First-principles data

When PdSn2 in Fm-3m (+1.5% uniaxial strain along [001]) is calculated with DFT-PBEsol, the density of electronic states g(E) within roughly 0.2 eV on either side of the Fermi level is 0.386 states/eV per atom, the ⟨v$_F$⟩ is 9.556 10⁵ m/s, the E(ε) − E(0) is 0.749 meV per atom and the σ (uniaxial, tension positive) is 0.826 GPa.

When TaW$_3$ in #223 is calculated with DFT (r2SCAN), the density of electronic states g(E) within roughly 0.2 eV on either side of the Fermi level is 0.713 states/eV per atom, the Hill shear modulus is 105.5 GPa, the Young's modulus E in the Hill approximation is 281.3 GPa, the elastic constant C$_{11}$ is 554.7 GPa, the elastic constant C$_{12}$ is 143.3 GPa and the elastic constant C$_{44}$ is 65.18 GPa.

When In$_3$Rh$_2$ in #164 (-1.6% [0001] uniaxial strain) is calculated with DFT (LDA), the density of electronic states g(E) within roughly 0.2 eV on either side of the Fermi level is 0.636 states/eV per atom, the E(ε) − E(0) is 3.345 meV per atom and the σ (uniaxial, tension positive) is -3.743 GPa.

We ran hybrid DFT (HSE06) on PdPtRu$_2$ in #123 (cell parameters taken from Fe$_2$PtPd) and found that its density of electronic states g(E) within roughly 0.2 eV on either side of the Fermi level is 1.030 states/eV per atom and its ⟨v$_F$⟩ is 5.024 10⁵ m/s.